DFT results

| compound | symmetry | case | theory | remark | result |
|---|---|---|---|---|---|
| rhombohedral TiMoC2 | R3m | - | BLYP | - | mean density of states in a window of roughly ±0.2 eV centred on EF 0.060 states/eV per atom |
| trigonal Zr2TiS2Se4 | P3m1 | - | HSE06+D3(BJ) | - | calculated energy band gap 0.42 eV |
| tetragonal cadmium tin diarsenide | P-4m2 | ε_biax = +2.4% in the (001) plane | mBEEF | - | strain-induced change in total energy 6.230 meV atom⁻¹; half-trace of the in-plane stress tensor (compression negative) 1.618 GPa |
| orthorhombic V2TaSn | Cmcm | - | PET-OMat-S (machine-learned potential) | - | cell volume per atom 16.5 Å3/atom |
| orthorhombic Hf3Ga5 | Pmmm | - | r2SCAN+SOC | - | formation energy -0.47 eV per atom |
| Tl2HSeBr | P21/m | +1.2% biaxial strain in the (001) plane | r2SCAN+rVV10 | - | cell volume per atom 27.2 Å3/atom |
| Ca2SrCl6 | P-62m | on the lattice of Ca2SrBr6 | HSE06+BSE | - | refractive index at λ = 589 nm from the Bethe–Salpeter equation 1.920 |
| Cs2CaMgF6 | Fm-3m | - | GGA-PBEsol | - | Poisson's ratio (Hill) 0.262; isotropic aggregate VP 4.855 km s⁻¹; isotropic aggregate VS 2.757 km s⁻¹; Debye temperature from elastic wave velocities 361.1 K |
| rhombohedral ScSbCr2O6 | R3 | - | HSE | not the ground state; doubtful | conduction-band effective mass 1.42 mₑ |
| monoclinic SrLaF5 | C2/c | - | HISS+SOC | - | calculated energy band gap 10.16 eV |
| trigonal GaAl2PAs2 | P3m1 | - | r²SCAN | - | unit cell dimension a 3.964 Å; c 9.702 Å; crystal density 3.831 g cm⁻³; average distance from each atom to its closest neighbor 2.412 Å; d_min(P–first shell) 2.375 Å; maximum distance from P to its first-shell neighbors 2.406 Å |
| InGaAlPAs2 | Cm | - | GGA-PBEsol | doubtful | static εr 13.9 |
| triclinic H2InI5 | P1 | - | LDA | - | conduction-band effective mass 1.03 mₑ |
| cubic Rb3AsSe4 | I-43m | - | r²SCAN | - | reciprocal of the direction-averaged inverse hole effective mass 1.540 mₑ |
| monoclinic Mo2ReS5Te | Cm | - | LAK | - | mean density of states in a window of roughly ±0.4 eV centred on EF 0.301 states/eV per atom |
| HfNbGe2 | Imm2 | on the lattice of HfMoGe2 | WC | - | mean density of states in a window of roughly ±0.2 eV centred on EF 0.873 states/eV per atom; average band velocity magnitude at EF 2.273 10⁵ m/s |